Computed values

Crystal & Symmetry & Case & Method & Remark & Result \\
\hline
Al3 Ga1 P2 Sb2 & Cm & Ge$_{\mathrm{P}}$ defect (next to 2 Al and 2 Ga), 1 out of 12 & DFT (r2SCAN) & doubtful & substitution energy 1.50 eV \\
Ba4Sr5Ir & I4/mmm & neutral Ba vacancy, 30-atom cell & hybrid DFT (HSE06) & - & density of states within about 0.4 eV of the Fermi level 0.922 states/eV per atom \\
Al3 Cu2 Sc1 & P6/mmm & - & DFT (r2SCAN) & - & density of states within about 0.4 eV of the Fermi level 0.288 states/eV per atom \\
TiTaMn & I4mm & (100) surface, 10.6 Å film & DFT (PBEsol) & - & net moment 0.31 μB/atom \\
Sr2Cu3InSn4 & P-4m2 & - & DFT (r2SCAN) & - & lattice constant a 4.515 Å; lattice constant c 11.56 Å \\
Sc2In3AlN6 & P31m & - & DFT (LDA) & doubtful: it includes the strain energy of another functional's geometry & energy of formation -0.97 eV/atom \\
Ge5 Si2 Sn1 & Pm & neutral V$_{\mathrm{Si}}$ defect (site 2 of 2), calculated in a cell of 32 atoms & DFT (PBEsol) & - & theoretical gap between filled and empty levels 0.000 eV \\
Mg5In6Al & Immm & neutral Al-on-Mg antisite (site 3 of 3), 36-atom cell, from the pure elements & DFT (PBEsol) & - & defect formation energy 0.54 eV \\
C4 Hf3 Zr1 & P4/mmm & (110) surface, film thickness 6.9 Å & HISS & doubtful: it includes the strain energy of another functional's geometry & surface energy 1.91 J/m2 \\
Ge3 Se3 Sn1 Te1 & R3m & (11$\bar{2}$0) surface, film thickness 10.1 Å & hybrid DFT (HSE06) & - & electron affinity 3.98 eV \\
Cd5 S4 Se2 Zn1 & Pmm2 & - & DFT (r2SCAN) & - & theoretical band gap 1.36 eV \\
Cl3 I1 N1 V1 & P$\bar{1}$ & 2D slab, 2-layer stack & rVV10 & - & theoretical smallest direct gap 1.021 eV \\
Al3 Fe6 In1 Si6 & P1 & - & DFT (r2SCAN) & - & volume 12.4 Å³/atom \\
As1 Fe1 Se1 & P2$_1$/c & (001) surface, film thickness 10.8 Å & EV93 & - & ionization energy 4.52 eV \\
Ni4 O4 S1 Te3 & I4mm & - & AM05 & doubtful: it includes the strain energy of another functional's geometry & energy of mixing from NiTeO and NiSO in the P4/nmm structure -6.348 meV/atom \\
Mo5 W4 Zr1 & P4/mmm & (101) surface, film thickness 12.4 Å & r²SCAN+SOC & - & work function 4.00 eV \\